Simulation summary

Ga₂SSe₂ [Cm, monoclinic] by PET-MAD-S 1.6 (machine-learned potential) → volume per atom 24 Å³/atom
Sc4MnCrCo6 [C2/m] by PBEsol → average DOS within approximately ±0.4 eV of the Fermi level 0.705 states/eV per atom, spin polarization P close to the Fermi level 48.21 %, largest local magnetic moment (spin contribution) 3.084 μ_B, mixing enthalpy with respect to P3̄m1 Sc₂MnCo₃ and P3̄m1 Sc₂CrCo₃ 1.002 meV/atom
Sr2CoCuP2 [P-6m2], (11-20) surface, 7.8 Å film by r2SCAN → largest local magnetic moment (spin contribution) 1.851 μ_B
HfPdSb [Pnma, orthorhombic], substitutional Bi impurity at the Sb site, 1 in 8 by TM (remark: doubtful: it includes the strain energy of another functional's geometry) → substitution energy 1.2 eV